Computed values

LAK on r2SCAN geometries predicts that an O vacancy holding one H (charge 0; as H on metal; the missing O was bonded to 1 In, 1 Ga and 2 Zn; nearest metals Ga at 1.8 Å, Zn at 2.1 Å, In at 2.4 Å, Zn at 2.6 Å and Ga at 2.6 Å) in melt-quenched amorphous InGaZnO₄ (quench rate 270 K/ps) (remark: not checked against measurements; a learned potential made the glass; this form is never the stable one in HSE06) has an overall ESR hyperfine broadening from In, Ga and H nuclei (standard deviation σ) of 165.1 mT, an rms EPR linewidth ΔB_rms (whole pattern, In, Ga and H hyperfine structure, top-contributing nucleus left out) of 46.5 mT and a PR_spin (fraction of cell, ≈170 atoms) of 0.050.

ωB97M-V//r2SCAN+rVV10 predicts that the reaction Zn(NH3)2* + 2 F* → Zn vacancy + ZnF2(NH3)2(g) at a top Zn atom (originally bonded to 5 F) on ZnF₂ (110) (1.65 nm² cell) (remark: not checked against measurements; a state may be metastable) has a desorption energy of the etching product of 3.96 eV.

rev-vdW-DF2 predicts that AlHCl₂ on Cu(111) (remark: this method missed its lab check) has an energy of adsorption (negative = exothermic) of -1.43 eV and a formation energy relative to Al(s), HCl(g) and H₂(g) of -3.10 eV.

harmonic transition-state theory on r2SCAN+rVV10//rev-vdW-DF2 predicts that the Ru(0001)-mediated fragmentation of Al(CH₃)* into Al* and CH₃* (remark: the same calculation in rev-vdW-DF2 missed its lab check on barriers) has a log10 k_fwd (s⁻¹) at 200 °C of 3.6, a log10 k_fwd (s⁻¹) at 300 °C of 5.0, a log10 k_fwd (s⁻¹) at 400 °C of 5.9 and a log10 of the reverse reaction rate per site in s⁻¹ at unit coverages and 300 °C of 7.5.